DFT results

We ran GGA-PBEsol on the (11-20) facet of MnHgTe2 in R3m (4.5 Å film) (remark: not the ground state) and found that its surface energy is 0.3 J/m².
When the (11-20) surface of LuF3 in P-3m1 (5.8 Å film) is calculated with HSE06@PBE, the ionization potential is 10.5 eV.
We ran GGA-PBEsol on the (010) facet of Pt2AuAg in C2/m (8.4 Å film) and found that its density of states within about 0.2 eV of the Fermi level is 0.804 states/eV per atom.
When ordered Si0.5Ge0.5O2 in P1 is calculated with r²SCAN+D3(BJ)-ATM, the mean electronic relative permittivity is 2.151 and the long-wavelength refractive index (mean over directions) is 1.466.
When a neutral O interstitial in RbAsF6 in R-3 (24-atom cell) is calculated with r²SCAN, the calculated widest gap near the Fermi level is 4.615 eV and the calculated gap between filled and empty levels is 4.615 eV.
When a neutral B interstitial in CsCl-type RuSi in Pm-3m (32-atom cell, Ru-rich) is calculated with r²SCAN (remark: doubtful: it includes the strain energy of another functional's geometry), the defect formation energy is 3.3 eV.
We ran GGA-PBEsol on a neutral Ca antisite on the La site in Ca3La3Pb2 in R-3m (32-atom cell) and found that its density of states within about 0.4 eV of the Fermi level is 0.848 states/eV per atom.
When the (010) facet of PbHfS3 in Pnma (7.6 Å film) is calculated with GGA-PBE, the electron affinity is 4.3 eV.
When K4TiO4 in P-1 is calculated with r²SCAN+rVV10, the volume is 19 Å³ per atom.
When ordered Si0.5Ge0.5 in R-3m is calculated with DFT-LDA, the calculated band gap is 0.3 eV. Experiment gives Si0.5Ge0.5 (alloy, amorphous) an optical gap of 1.43 eV (film, hydrogenated a-Si,Ge:H, about 50 at.% Ge, magnetron sputtered, Tauc plot).
We ran SevenNet-l3i5 (machine-learned potential) on the (10-10) facet of ScAl2N3 in P-3m1 (9.1 Å film) and found that its surface energy is 1.0 J/m².
When wurtzite AlP in P63mc is calculated with HSE06@PBE, the calculated band gap is 2.7 eV. In the lab, AlP (F-43m) shows a band gap of 2.45 eV (300 K).